Within PBEsol, MnCoAs2P2 [P2, #3] (superlattice, 2/2 stacking) is found to have a mean nearest-neighbour (NN) distance of arsenic for a coordination number of 4 of 2.355 Å and a mean nearest-neighbour (NN) distance of phosphorus for a coordination number of 4 of 2.286 Å. Within PBEsol, MnCoAs4 [P2/m, #10] is found to have a mean nearest-neighbour (NN) distance of arsenic for a coordination number of 4 of 2.397 Å. Within PBE, ordered In0.75Al0.25As0.5P0.5 [Amm2, #38] (superlattice, 1/1 stacking) is found to have a mean nearest-neighbour (NN) distance of arsenic for a coordination number of 4 of 2.610 Å. Within r²SCAN, In4Ga2Sb3As3 [Pmn21] (2 + 2 superlattice) is found to have a mean nearest-neighbour (NN) distance of arsenic for a coordination number of 4 of 2.611 Å.